RPBE predicts that the (11-20) CuPt-ordered GaInAs2 surface (space group R3m, No. 160) (8.3 Å film) (remark: doubtful: it includes the strain energy of another functional's geometry) has a surface energy of 0.35 J/m2.

DFT (PBEsol) predicts that the (100) Zr2CN surface (space group P4/nmm, No. 129) (8.2 Å film) has a surface energy of 3.24 J/m2.

MACE-MPA-0 (machine-learned potential) gives the (001) surface of rock-salt HfC (space group Fm-3m) (4.6 Å film) a surface energy of 1.99 J/m2. When HfC (phase not stated) is measured, the mean surface energy is 1.825 J/m² (1773 K, multiphase equilibrium).

DFT (PBEsol) gives the (100) marcasite-type ruthenium diphosphide surface (5.1 Å film) a surface energy of 2.68 J/m2.

MACE-MPA-0 (machine-learned potential) predicts that the (001) mercury surface (space group Im-3m, No. 229) (3.8 Å film) has a surface energy of 0.10 J/m2.

DFT (r2SCAN) predicts that the (001) rock-salt hafnium nitride surface (space group Fm-3m, No. 225) (13.5 Å film) has a surface energy of 1.63 J/m2.

CHGNet 0.3.0 (machine-learned potential) predicts that the (001) surface of ε-FeSi (space group P213) (4.4 Å film) has a surface energy of 1.10 J/m2.

DFT (PBE) predicts that the (11-20) Al2PSb surface (space group R3m, No. 160) (4.1 Å film) has a surface energy of 0.45 J/m2.

DFT (PBEsol) gives the (100) aluminum antimonide surface (space group Cmcm, No. 63) (5.5 Å film) a surface energy of 0.41 J/m2.

DFT (PBEsol) gives the (010) SnSiO4 surface (space group Cmmm, No. 65) (13.0 Å film) (remark: doubtful: it includes the strain energy of another functional's geometry) a surface energy of 1.25 J/m2.

DFT (PBE) gives the (11-20) ScInO3 surface (space group R3c, No. 161) (10.9 Å film) a surface energy of 1.25 J/m2.

DFT (PBEsol) gives the (010) AlGa2N3 surface (space group Imm2, No. 44) (18.9 Å film) a surface energy of 1.95 J/m2.